Simulation summary

reaction 3 IrF6(g) + 19/6 Si3H8(g) → Ir3Si5(s) + 9/2 SiF4(g) + 38/3 H2(g) / CCSD(T) with measured sublimation enthalpies and rev-vdW-DF2's formation energy of the solid / change in enthalpy on reaction, ΔH, at 298 K: -55.44 eV
reaction Mo((CH3)3CN)2(N(CH3)2)2(g) + 12 H2O(g) → Mo(s) + 12 CO(g) + 27 H2(g) + 2 N2(g) / ωB97M(2) with measured sublimation enthalpies (remark: the same calculation in ωB97M-V missed its lab check) / change in enthalpy on reaction, ΔH, at 298 K: 17.80 eV
reaction Ru(C2H5)Cp(CO)2(g) + 5 NH3(g) → Ru(s) + C2H4(g) + 5 HCN(g) + 2 CO(g) + 8 H2(g) / CCSD(T) with measured sublimation enthalpies / change in enthalpy on reaction, ΔH, at 298 K: 9.70 eV
reaction Rh(acac)(CO)2(g) + 3 O2(g) → Rh(s) + 3 CO2(g) + 4 CO(g) + 7/2 H2(g), acac: acetylacetonate / CCSD(T) with measured sublimation enthalpies / change in enthalpy on reaction, ΔH, at 298 K: -10.27 eV
reaction WBr5(g) + 9 SiH3Cl(g) → WSi2(s) + 5/2 SiBr2(g) + 9/2 SiCl2(g) + 27/2 H2(g) / ωB97M(2) with measured sublimation enthalpies and rev-vdW-DF2's formation energy of the solid (remark: the same calculation in ωB97M-V missed its lab check) / change in enthalpy on reaction, ΔH, at 298 K: 5.77 eV
the reaction MoF6(g) + 7/4 Si2H6(g) → MoSi2(s) + 3/2 SiF4(g) + 21/4 H2(g) / CCSD(T) with measured sublimation enthalpies and rev-vdW-DF2's formation energy of the solid / change in enthalpy on reaction, ΔH, at 298 K: -11.56 eV
reaction Ni(iPr-amd)2(g) + 2 SiH4(g) → NiSi2(s) + 2 CH3CH(CH3)NC(CH3)NC(CH3)CH3(g) + 5 H2(g), iPr-amd: N,N'-diisopropylacetamidinate / ωB97M(2) with measured sublimation enthalpies and rev-vdW-DF2's formation energy of the solid (remark: the same calculation in ωB97M-V missed its lab check) / change in enthalpy on reaction, ΔH, at 298 K: -0.52 eV
the reaction IrCp(CO)2(g) + 5/2 N2H4(g) → Ir(s) + 5 HCN(g) + 2 CO(g) + 5 H2(g) / ωB97M(2) with measured sublimation enthalpies (remark: the same calculation in ωB97M-V missed its lab check) / change in enthalpy on reaction, ΔH, at 298 K: 4.70 eV
reaction Ti(N(CH3)2)4(g) + 3/2 [AlI3]2(g) + 5/2 H2(g) → Al3Ti(s) + 4 CH3NCH2(g) + 9 HI(g) / ωB97M(2) with measured sublimation enthalpies and rev-vdW-DF2's formation energy of the solid (remark: the same calculation in ωB97M-V missed its lab check) / change in enthalpy on reaction, ΔH, at 298 K: 14.42 eV
the reaction Al(CH3CH(CH2)CH3)3(g) + Ti(C6H6)2(g) → TiAl(s) + 21/8 CH3C(CH2)CH3(g) + 9/2 CH3CCH(g) / ωB97M-V with measured sublimation enthalpies and rev-vdW-DF2's formation energy of the solid (remark: this method missed its lab check) / change in enthalpy on reaction, ΔH, at 298 K: 7.62 eV
reaction Pt(CH3)3Cp(g) + 2 SiH3Cl(g) → PtSi(s) + CpH(g) + SiCl2(g) + 3/2 C2H4(g) + 4 H2(g) / ωB97M-V with measured sublimation enthalpies and rev-vdW-DF2's formation energy of the solid (remark: this method missed its lab check) / change in enthalpy on reaction, ΔH, at 298 K: -0.60 eV
the reaction 6 Al(CH3CH(CH2)CH3)3(g) + Ru(CO)5(g) → RuAl6(s) + 9 CH3CH(CH3)CH3(g) + 9 CH3C(CH2)CH3(g) + 5 CO(g) / ωB97M-V with measured sublimation enthalpies and rev-vdW-DF2's formation energy of the solid (remark: this method missed its lab check) / change in enthalpy on reaction, ΔH, at 298 K: 0.32 eV